Computed values

Within r2SCAN, monoclinic Sr(NH2)2 [P21/c, No. 14] is found to have a gap slope with pressure of 60.2 meV/GPa, a calculated gap slope with log volume of -1.54 eV, a calculated least direct gap slope with log volume of -2.15 eV and a hydrostatic bulk modulus of 25.5 GPa.
Within r2SCAN, monoclinic Ba2SnOF6 [Cc, No. 9] is found to have a gap slope with pressure of 68.6 meV/GPa, a calculated gap slope with log volume of -4.05 eV, a calculated least direct gap slope with log volume of -4.70 eV and a hydrostatic bulk modulus of 59.0 GPa.
Within r2SCAN, monoclinic Rb3VO3S [P21/m, No. 11] is found to have a gap slope with pressure of 28.3 meV/GPa, a calculated gap slope with log volume of -0.67 eV, a calculated least direct gap slope with log volume of -0.55 eV and a hydrostatic bulk modulus of 23.5 GPa.
rhombohedral KPt2Se3 [R-3m, No. 166] was studied in r2SCAN+rVV10, where its gap slope with pressure equals -74.2 meV/GPa, its calculated gap slope with log volume equals 2.27 eV, its calculated least direct gap slope with log volume equals 2.27 eV and its hydrostatic bulk modulus equals 30.6 GPa.